trigonal MoNbSSe₃ in P3m1, neutral molybdenum antisite on the selenium site (site 3 of 3), supercell size: 24 atoms by rev-vdW-DF2 → electronic density of states near the Fermi level (within about 0.4 eV) 0.296 states/eV per atom
fcc Ru by r2SCAN meta-GGA → electronic density of states near the Fermi level (within about 0.4 eV) 1.047 states/eV per atom